diamond (111) slab with every top-layer C capped by a single H, band of the C-H stretch of CH bonded to three C (5 modes per cell) at the reacting site before the step C-H* + Hf(NMe2)4 → C-Hf(NMe2)3* + HNMe2, cell area 0.9 nm² by rev-vdW-DF2 → mean length of the stretching bonds 1.115 Å
Cu [Fm-3m, no. 225], Mg randomly substituted for Cu, concentration of 25.0 per 100 host sites by PBEsol (remark: the lattice partly rebuilt itself on relaxing; a cell changed shape, which a film might not allow) → density of states at the Fermi level 0.32 states/(eV atom)
fluorinated monoclinic HfO2 ((-111) face) with 18.3 F per nm², after substitution of 2 F for O at 2.3 per nm², one impact of a neutral 25 eV Ar atom, incident along the surface normal, on a trajectory passing 1.32 Å from the F atom 1.0 Å above the top and 0.56 Å from the Hf atom 0.5 Å below the top, substrate at 0 K, at the moment of maximum force on the projectile by r2SCAN+rVV10 on r2SCAN geometries (remark: not checked against measurements; one trajectory, not a mean) → potential energy (relative to the slab at rest and the projectile far away) 11.10 eV
pristine Co(0001) surface, reaction WF6 → WF5* + F* (dissociative adsorption), 0.84 nm² surface cell by r2SCAN+rVV10 → zero-point correction to the reaction energy (from the separated reactants to the product) -0.01 eV
Al(EtCp)(CH3)2 adsorbed on Al-terminated Ni2Al3(10-11) by rev-vdW-DF2 (remark: an adsorbate's ring lies on the surface, and has nearly left its metal) → zero-point energy change on adsorption -0.05 eV, net Bader charge on the adsorbate -1.81 e, work function change on adsorption (one adsorbate per 1.93 nm²) -0.12 eV, highest harmonic wavenumber of the adsorbate 3076 cm-1
amorphous In-Zn-O with In:Zn = 5:1, O atom (of a hydroxyl; neighbours Zn at 2.17 Å (which has 5 O), In at 2.19 Å (5 O), In at 2.34 Å (6 O); H at 0.969 Å; 0.97 Å from the defect) at interstitial H (charge +1; as a hydroxyl; nearest metals Zn at 2.5 Å, In at 2.6 Å, In at 2.6 Å, In at 3.0 Å and Zn at 3.2 Å) by LAK ΔSCF on r2SCAN geometries (remark: a learned potential made the glass; without the cell's charged background, about 0.2 eV higher per unit of positive charge) → core-level O 1s binding-energy shift (relative to its element's mean in the defect-free film) 2.33 eV
free-standing HfO2 slab (parent phase: polar orthorhombic Pca21, orientation: (100), cation layers: 6), 1×2 surface cell, polar axis c, bare, 1 La and 1 F replacing Hf and O respectively per 51 Å² cell, dopants in the outermost cation layer by LDA on r2SCAN+rVV10 geometries (remark: not checked against measurements; the doped film is only metastable) → solution energy (taking up hexagonal La2O3 and HF and giving off monoclinic HfO2 and H2O) -2.722 eV per La, change on doping in the vacuum-level step (face near the dopants minus far face) -0.98 eV
H/Ge(100)-(2×1) (1 ML, one H per dimer atom), C atom (in C2H5; bonded to 2 H and C, and to Ge of the surface) of the adsorbed product of the step Ge-H* + ZnEt2 → Ge-Et* + ZnHEt, θ = 0.78 nm⁻² by HSE06 ΔSCF on r2SCAN+rVV10 geometries (remark: not checked against measurements; the product may have lower forms) → core-level C 1s binding-energy shift (relative to C bonded to 3 H and C in gaseous ZnEt2) -1.64 eV
bare GaSb(110), etch step (*Br)(*Sb)GaBr2 → the surface without it + GaBr3(g) (GaBr3 leaving; once the site has reacted with 3 Br2), 1.58 nm² cell by r2SCAN+rVV10 (remark: other bonds change too) → zero-point correction to the reaction energy (to the separated products) -0.02 eV
hydroxylated (101) face of α-cristobalite (SiO2) bearing 4.9 Q³ silanols per nm², etch step (*CH2)SiF3 + HF(g) + NH3(g) → *CH3 + NH3(g) + SiF4(g) (HF breaking the last Si-C back bond, with NH3 as the proton's relay), 1.63 nm² surface cell by RPBE//r2SCAN+rVV10 (remark: not checked against measurements; a proton is already shared or passed in the adsorbed state) → co-adsorption energy of both molecules before reaction (negative if bound) -0.93 eV
amorphous In-Zn-O with In:Zn = 1:1, O atom (bonded to 2 In and 2 Zn at 1.96 to 2.22 Å), quenched structure 5, no defects by LAK on r2SCAN geometries (remark: such values missed their lab check; a learned potential made the glass) → quadrupole coupling C_Q of ¹⁷O 3.58 MHz
alpha-Al2O3 [R-3c], Tc on Al's site, charge -1, spin 1/2, about C3 symmetry, nucleus: Al with 6 O at 1.87 to 1.98 Å, 2.65 Å from the atom with the most spin by DD-PBE0 on HSE06 geometries (remark: the isotropic part lacks core polarization) → isotropic ²⁷Al hyperfine coupling a -7.44 MHz, axial ²⁷Al hyperfine coupling b (A∥ = a + 2b) 1.02 MHz
β-Si3N4(0001) with 6.0 NH2 and 6.0 NH per nm², O atom (in C4FeO4; bonded to C; one of 4 alike) of the adsorbed product of the step Fe(CO)5 → Fe(CO)4* + CO, coverage 0.67 per nm² by HSE06 ΔSCF on r2SCAN+rVV10 geometries (remark: its lab check passed, but had no case like this; the product may have lower forms; less sure, as electrons probably drifted into a level that the hole pulls down) → core-level O 1s binding energy (from the vacuum level of the adsorbate-free surface, calibrated to one measured line) 537.15 eV
protonolysis reaction NbBr5 + (CH3)2NNH2 → Nb(CH3N(CH3)NH)Br4 + HBr in the gas phase by r2SCAN-D4//ωB97X-D3(BJ) (remark: the same calculation in ωB97M-V missed its lab check on transition metals' reaction enthalpies) → reaction enthalpy at 298 K -27.6 kJ/mol
NH3(ads) on Ru(10-15) at a preadsorbed TMM coverage of 2.2 nm⁻², 1.35 nm² cell, tmm: trimethylenemethane by RPBE//rev-vdW-DF2 (remark: the same calculation in rev-vdW-DF2 missed its lab check on clean surfaces; the layer rearranges into a lower form than its reference; the layer has a lower arrangement that the search missed; the search may have missed a lower arrangement of the layer) → adsorption energy (negative if bound) -0.49 eV, change in adsorption energy from the clean surface (positive if weaker) 0.36 eV
an antiparallel bilayer of MgCl2 midway between AbC AcB and AbC BaC stacking, sites lettered from the bottom, anions in capitals by r2SCAN+rVV10 (remark: not checked against measurements) → energy relative to AbC AcB stacking 9.72 meV per unit cell, interlayer spacing between the facing atomic planes 3.215 Å
tetragonal (P42/nmc) HfO2 co-doped with 6.25 at.% Ca and 6.25 at.% W (cation basis), zero pressure, one Hf28Ca2W2O64 SQS by HSE06 (remark: not checked against measurements; the tetragonal cell is distorted, and is tetragonal only on average) → calculated band gap (counting any defect levels) 4.54 eV
HfSi2 [Cmcm, no. 63], freestanding 0.82-nm-diameter nanowire oriented along the [100] direction, 12 atoms per unit cell, composition Hf4Si8 by r2SCAN (remark: partly reconstructed from the ideal cut) → mean change in bond length on relaxing from the ideal cut 1.0 %, largest distance between nuclei across the wire 7.8 Å
wurtzite GaN [P63mc], Li on Ga's site next to S on N's site, net spin 2 μB at charge +1 and 1 μB at charge 0 by DD-r2SCAN → mass-weighted displacement ΔQ between the charge states (+1/0) 1.88 amu^½ Å, largest displacement of an atom between the charge states (+1/0) 0.19 Å
interstitial H atom near the interface of Al2SiO5 with GaN(0001), 5.1 Å into the GaN from interface 2, the N face, (000-1), of GaN against Al2SiO5, bonded to 1 N at charge +1, bonded to 3 Ga at charge -1, Fermi level at the VBM of GaN, against H2 molecules by HISS (remark: one site in one model; not checked against measurements) → formation energy (charge +1) -1.99 eV, formation energy (charge 0) 3.14 eV, formation energy (charge -1) 5.51 eV
gaseous BH2(NMe2), name: (dimethylamino)borane by binary-encounter-Bethe (BEB) theory on G0W0 levels//ωB97X-D3(BJ) (remark: this method missed its lab check) → peak total electron-impact ionization cross section 10.8 Å²
product complex of the gas-phase protolysis MnCp2 + HI → MnCpI + CpH, sextet by r2SCAN-D4//ωB97X-D3(BJ) (remark: not checked against measurements; a ground state's spin is unsure) → enthalpy at 298 K relative to the separated reactants -103.2 kJ/mol
SiO2 on the polar faces of 4H-SiC (model 3), added P atom (bonded to 3 C at 1.80 to 1.83 Å; 0.8 Å into the 4H-SiC from the interface at the Si face (0001) of 4H-SiC) at a Si dangling bond (backed by three C) with P in place of the Si (charge +1; spin moment 1 μB; 0.8 Å into the 4H-SiC from the interface at the Si face (0001) of 4H-SiC) in a stack by HSE06 (remark: one small model of the interface) → intrinsic-atomic-orbital (IAO) charge of P (ground state) 0.96 e
bond cleavage in H2O* yielding OH* and H* on the (211) facet of Rh after preadsorption of 1.7 C5H4Et per nm², surface cell area 1.78 nm² by RPBE//rev-vdW-DF2 (remark: the clean surface's cell may differ in width) → energy of the transition state less that on the clean surface, both relative to the gas 0.13 eV
wurtzite GaN with 8.33% of the anions replaced by P, no external stress, supercell composition Ga48P4N44, one polar domain by HSE06 (remark: not checked against measurements) → piezoelectric constant e33 0.69 C/m², piezoelectric constant e31 -0.33 C/m², piezoelectric constant e15 -0.24 C/m², piezoelectric constant e31,f of a clamped film -0.50 C/m²
reaction H2O + [Si(OH)3(SiH2BH3)]⁻ → Si(OH)4 + [SiH3(BH3)]⁻ in aqueous solution, 1 M in pure H2O, no dissociation, no explicit solvent waters by r2SCAN-D4/SMD//B3LYP-D4 (remark: checked against only a few measurements) → Gibbs energy of reaction at 25 °C -121.3 kJ/mol
wurtzite AlN, substitutional Sb on the N site (Sb_{N}), charge -1, spin 1/2, about Cs symmetry, nucleus: N with 4 Al at 1.84 to 1.90 Å, 3.22 Å from the atom with the most spin by PBEsol on HSE06 geometries → isotropic ¹⁴N hyperfine coupling a 31.9 MHz, axial ¹⁴N hyperfine coupling b (A∥ = a + 2b) 1.64 MHz, quadrupole coupling eQVzz/h of ¹⁴N -0.19 MHz, net spin on the atom (in its Voronoi cell) 0.051 electrons
the reaction H2* → 2 H* on Co/Si-terminated CoSi(100) precovered with 17.9 H per nm², 1.17 nm² cell by r2SCAN+rVV10//rev-vdW-DF2 (remark: the same calculation in rev-vdW-DF2 missed its lab check on clean surfaces' barriers; getting through the layer probably has a higher barrier; the slab's lower magnetic state isn't used; the top lies below the separated reactants or products) → activation barrier from the adsorbed reactant -0.02 eV, reverse activation barrier from the separately adsorbed products 0.12 eV, energy of the transition state relative to the gas-phase reactant -0.08 eV
Al(Me-amd)(CH3)2 adsorbed on Al-terminated NiAl(100), Me-amd: N,N'-dimethylacetamidinate by detailed balance with unit sticking on r2SCAN+rVV10//rev-vdW-DF2 (remark: the same calculation in rev-vdW-DF2 missed its lab check on binding energies; some starts fell apart, so it may be short-lived) → log10 of the desorption rate constant in s⁻¹ (200 °C) -13.2, log10 of the desorption rate constant in s⁻¹ (300 °C) -7.0, log10 of the desorption rate constant in s⁻¹ (400 °C) -2.8
Re atom inserted into amorphous TaC, initially placed in the largest voids and relaxed, averaged over sites by r2SCAN (remark: not checked against measurements; a learned potential made the glass; the glass settled further at some sites; an estimate, as the glass settled further at some sites) → solution energy (against bulk Re) 0.18 eV
cubic Sc2O3 [Ia-3], Ge migration by the interstitial mechanism, path: the lowest for long-range travel, charge 0 by HSE06 (remark: not checked against measurements) → lowest principal value of the saddle's elastic dipole less the ground state's orientation average (positive if it expands the crystal) -4.2 eV, middle principal value of the saddle's elastic dipole less the ground state's orientation average (positive if it expands the crystal) 6.9 eV, highest principal value of the saddle's elastic dipole less the ground state's orientation average (positive if it expands the crystal) 14.2 eV
interfacial Ni at coincident Cu(111)/3C-SiC(-1-1-1) (C-terminated), area per solute 0.72 nm², supercell with 13:9 surface cells, rotation angle 13.9°, in-plane strains in SiC of -1.4% and -1.4% by r2SCAN (remark: this method missed its lab check; an idealized interface, with no sites tried inside the SiC) → Rice-Wang change in the work of separation per solute atom (negative if embrittling) (solute on the Cu fracture surface) 0.07 eV, change in the work of separation per area (solute on the Cu fracture surface) 0.02 J/m²